Simulation summary

According to ωB97X-D3(BJ), the transition state of the gas-phase silylation Ni(CH2CHCH2)Cp + Si2Cl6 → Ni(SiCl3)Cp + SiCl3CH2CHCH2 (on the triplet potential energy surface) has a r(Ni–C) for the bond being broken of 2.37 Å, a Mayer bond index of the breaking Ni···C bond of 0.64, a scissile Si–Si bond length of 2.77 Å, a MBO(Si–Si) for the bond being broken of 0.50, a d(Ni–Si) of the forming bond of 3.40 Å and a MBO(Ni···Si) for the bond being formed of 0.05.
At the DD-PBE0 on HSE06 geometries level, a F–Ga defect pair (F(O)–Ga(Al)) in α-alumina [R3̄c, No. 167] (charge 0, spin 1/2, about C1 symmetry, nucleus: O with 3 Al at 1.82 to 1.92 Å and 1 Ga at 1.94 Å, 1.94 Å from the atom with the most spin) (remark: this charge is never the stable one) shows a ¹⁷O isotropic hyperfine coupling constant of -121 MHz, a ¹⁷O anisotropic hfi parameter (A∥ − a)/2 of -14.7 MHz, a C_Q(¹⁷O) of 2.06 MHz and a net spin within the atom's Voronoi cell of 0.093 electrons.
At the G0W0@ωB97X-D3(BJ)//ωB97X-D3(BJ) level, gaseous Zn(CF3)2 (name: bis(trifluoromethyl)zinc) shows a binding energy of the occupied level numbered 1 from the HOMO, degenerate sets counted once of 11.5 eV.
At the PBEsol on HSE06 geometries level, Mo at the In position (Mo(In)) in bixbyite indium oxide (charge +1, spin 1, on the In site with 6 O at a mean 2.19 Å, about C2 symmetry, nucleus: Mo with 6 O at 2.01 to 2.16 Å, part of the defect and with the most spin) (remark: not checked against measurements) shows a ⁹⁵Mo quadrupolar coupling constant C_Q of 6.50 MHz.
At the r2SCAN with half a core hole level, an O atom (of a hydroxyl; neighbours In at 2.12 Å (which has 6 O), In at 2.17 Å (6 O), In at 2.34 Å (6 O); H at 0.998 Å; 1.0 Å from the defect) at interstitial H (charge +1; as a hydroxyl; nearest metals In at 2.4 Å, In at 2.4 Å, In at 2.7 Å, Ga at 2.7 Å and Ga at 2.9 Å) in indium gallium oxide (amorphous, 2 In per 1 Ga) (1 eV broadening, energies calibrated against the measured ZnO peak) (remark: such values missed their lab check; a learned potential made the glass) shows an O K-edge XANES onset energy at σ = 0.25 Mb of 533.19 eV, an absorption-weighted mean photon energy ⟨E⟩ at the O K edge from 528 to 548 eV of 540.07 eV, an energy of the 1st of 3 peaks in the oxygen K-edge X-ray absorption spectrum of 534.8 eV, a hν at the 2nd of 3 O K-edge absorption maxima of 539.9 eV and an energy position of peak 3 of 3 in the O K-edge absorption spectrum of 546.9 eV.
According to harmonic transition-state theory on RPBE//rev-vdW-DF2, HfNF₂* dissociation to HfNF* + F* on the HfN(100) surface exposing both Hf and N has a log10(k_1/s⁻¹), forward step, T = 200 °C of 1.2, a log10(k_1/s⁻¹), forward step, T = 300 °C of 3.3, a log10(k_1/s⁻¹), forward step, T = 400 °C of 4.8 and a log10 k_b (s⁻¹ per site, unit coverages) at 300 °C of 4.0.
According to HSE06 on r2SCAN geometries, O interstitial at the 90° Shockley partial dislocation in cubic C (carbon) [Fd3̄m, No. 227] (Burgers vector 1/6⟨112⟩, line along ⟨110⟩, glide plane (111), core structure: glide set, with the double-period reconstruction, one defect per 10.1 Å of line) (remark: the same calculation in r2SCAN missed its lab check in Si) has an E_b to the dislocation (q = 0, E_b > 0 attractive) of 5.84 eV.
At the r2SCAN+rVV10 level, wurtzite AlN alloyed with Ca and Zr at 16.7% and 16.7% of the cation sites, respectively (uniform switching path through layered-hexagonal, (0001) film, ε_biax = -2%, one quasirandom Al₃₂Ca₈Zr₈N₄₈ cell) shows a V/N_cation at the transition state of 22.13 Å^3, a c/a ratio in the transition-state geometry of 1.503 and a computed E_g (at the transition state) of 1.77 eV.
At the harmonic transition-state theory on r2SCAN+rVV10//rev-vdW-DF2 level, the elementary step *WO₂Cl₂ + *Si(CH₃)₃ → *WO₂Cl + *SiCl(CH₃)₃ on the W(110) surface (remark: the same calculation in rev-vdW-DF2 missed its lab check on barriers; an earlier saddle may be higher) shows a log10 k_b (s⁻¹ per site, unit coverages) at 300 °C of 4.4.
At the r2SCAN level, an O atom (bonded to 2 In, 1 Ga and 1 Zn; 3.49 Å from the defect) at an O vacancy (charge 0; the missing O was bonded to 4 In; nearest metals In at 2.0 Å, In at 2.1 Å, In at 2.2 Å, In at 2.6 Å and Ga at 3.5 Å) in amorphous In-Ga-Zn oxide (In:Ga:Zn = 3:1:2) (remark: not checked against measurements; a learned potential made the glass; includes a lasting rearrangement of the glass; with the core hole its sign may differ) shows a ΔE_B(O 1s, initial state) with respect to the pristine-film O average of 0.70 eV and an initial-state contribution to the O 1s binding energy shift, referenced to the same atom with no defect present of 0.04 eV.
According to rev-vdW-DF2, the reaction SiH₂Cl₂* → SiHCl₂* + H* on Si-terminated CoSi₂(111) precovered with 1.8 PF₃ per nm² (cell cross-section 1.12 nm^2) (remark: this method missed its lab check on clean surfaces' barriers; the clean surface's value is doubtful) has a change in transition-state energy from the clean surface, with both energies relative to the gas of 0.17 eV.
According to DD-PBE0 on HSE06 geometries, a Si–Ti defect pair (Si(N)–Ti(Si)) in beta-silicon nitride (charge +3, spin 1, on the N site with 3 Si at a mean 1.74 Å, about Cs symmetry, nucleus: Si with 4 N at 1.72 to 1.80 Å, 3.67 Å from the atom with the most spin, mean of 2 alike) (remark: the isotropic part lacks core polarization) has an A_iso(²⁹Si) of -2.76 MHz and an anisotropic ²⁹Si hyperfine constant b (A∥ = a + 2b) of -0.42 MHz.
At the LDA level, vacancy-compensated Tm-doped Pca2₁ HfO₂, Tm on 12.5% of cation sites and vacancies on 3.12% of O sites (stress-free, one Hf₂₈Tm₄O₆₂ SQS, homogeneous ferroelectric reversal along the tetragonal-mediated path) (remark: not checked against measurements) shows a ferroelectric switching barrier of 31.7 meV per formula unit, an end-point energy difference of the switching path (final minus initial) at fixed dopant arrangement of 29.6 meV per formula unit and a spontaneous polarization P_s (half the switched charge along c) of 39.6 μC/cm².
According to transition-state theory on r2SCAN+rVV10, one CO2 molecule in amorphous TiSi2O6 (at one cell's bottleneck, in a ring of 7 Si and 7 O atoms, centred 1.74 Å from the nearest atom of the undisturbed glass, closest contact C to O 2.56 Å) (remark: not checked against measurements; a learned potential made the glass; may hold only below about 10^3 Pa; for the intact gas, which may also react with the glass; uncertain by an order of magnitude or more; a real film may be far more permeable) has a log10 P at 25 °C for that cell (dilute-gas permeability P in mol/(m·s·Pa)) of -30.7.
According to r2SCAN, interstitial F diffusion in cubic NbC (niobium carbide) [Fm3̄m, No. 225] (stable configuration: substitutional F on the C sublattice plus the ejected C atom) (remark: not checked against measurements) has a migration barrier for 3D diffusion without ZPE correction of 2.11 eV and a ZPE-corrected migration barrier for 3D diffusion of 2.12 eV.
According to PBEsol on HSE06 geometries, a complex of Ge at the Si position and vanadium at the Si position in 4H-silicon carbide (4H polytype, charge 0, spin 1/2, on the hexagonal site of Si and the quasi-cubic site of Si, about Cs symmetry, nucleus: V with 4 C at 1.95 to 1.98 Å, part of the defect and with the most spin) (remark: transition-metal guests' couplings missed their lab check; the orbital term is left out, and may be large) has an isotropic part of the ⁵¹V A tensor of -59.1 MHz and an A_dip(⁵¹V) (A_∥ = A_iso + 2A_dip) of -82.6 MHz.
At the r2SCAN+rVV10 level, free-standing GeO₂(001) (α-PbO₂-type parent phase, Pbcn, No. 60, thickness of 4 cation layers) (indices based on a 4.3 × 5.3 × 4.8 Å unit cell, bare surfaces) (remark: not checked against measurements) shows a surface stress along the 4.30 Å cell edge (tensile positive) of -1.11 N/m and a surface stress perpendicular to the 4.30 Å cell edge (tensile positive) of -5.92 N/m.
According to HSE06, a F–Ti defect pair (F(O)–Ti(Zr)) in monoclinic zirconia [P2₁/c, No. 14] (charge 0, spin 1/2, on the O site with 3 Zr at a mean 2.09 Å, about C1 symmetry, nucleus: F with 1 Ti at 2.14 Å and 2 Zr at 2.18 to 2.28 Å, part of the defect, 2.14 Å from the atom with the most spin) (remark: in a test radical the isotropic part was over 25% off the all-electron value) has a smallest-magnitude principal value of the ¹⁹F hyperfine tensor of 13.3 MHz, an intermediate-magnitude principal value of the ¹⁹F hyperfine tensor of -16.6 MHz, a principal value of A(¹⁹F) with the largest magnitude of -20.7 MHz and a core-polarization contribution to the isotropic ¹⁹F hyperfine constant of -2.99 MHz.
At the RPBE on r2SCAN geometries level, one impact of a neutral 35 eV Ar atom on F/Si(100)-(2×1) (two F per dimer, one on each atom) (θ_in = 0°, aimed 0.1 Å from the topmost atom, here F, along a line 0.11 Å from F 1.5 Å above the top and 0.60 Å from Si in the top level, surface at 0 K, at peak projectile force) (remark: not checked against measurements; one trajectory, not a mean) shows a P.E. w.r.t. the resting slab and a non-interacting projectile of 16.27 eV.
At the HSE06 level, an O vacancy near the Al₂O₃/As-terminated GaAs(001) interface (d = 2.2 Å from interface 1 (upper As-terminated GaAs(001)/a-Al₂O₃ interface) into amorphous Al₂O₃, coordinated by 4 Al) (remark: one site in one model; this method missed its lab check) shows an isotropic Al-27 hyperfine coupling constant of the atom with the largest spin density, charge state +1 of 987.9 MHz.
At the HSE06 on r2SCAN+rVV10 geometries level, vacancy-compensated Nd-doped HfO₂ in the antipolar Pbca structure, 6.25% Nd on cation sites, 1.56% V_O on O sites (ε_xx = ε_yy = 0% referred to the polar phase's (001) plane, this phase's own lowest-energy orientation, one SQS realization, Hf₃₀Nd₂O₆₃) (remark: not checked against measurements; 4f levels left out) shows a computed E_g (counting any defect levels) of 5.72 eV.
According to DD-RSH-CAM, Na at the Mo position (Na(Mo)) in α-molybdenum ditelluride (remark: this charge state isn't settled) has a distance between Na and its nearest neighbor Te in the 0 charge state of 2.87 Å, an off-center distance of the Na dopant, charge state 0 of 0.17 Å, a distance between Na and its nearest neighbor Te in the -1 charge state of 2.85 Å, an off-center distance of the Na dopant, charge state -1 of 0.17 Å, a distance between Na and its nearest neighbor Te in the -2 charge state of 2.84 Å and an off-center distance of the Na dopant, charge state -2 of 0.18 Å.
According to harmonic transition-state theory on RPBE//rev-vdW-DF2, SiCl₂N(CH₃)₂* dissociation into N(CH₃)₂* + SiCl₂* on ScSi(010) with a mixed Sc/Si termination (c < a < b) (remark: further bonds break past the saddle) has a log10(k_1/s⁻¹), forward step, T = 200 °C of 4.5, a log10(k_1/s⁻¹), forward step, T = 300 °C of 6.0, a log10(k_1/s⁻¹), forward step, T = 400 °C of 7.1 and a log10 k_b (s⁻¹ per site, unit coverages) at 300 °C of 2.9.
At the LDA on PBEsol geometries level, amorphous Ti36Si54C10 (melt-quenched) (remark: some light atoms bonded to each other; a learned potential made the glass) shows a total DOS per atom at the Fermi energy of 0.51 states/(eV atom).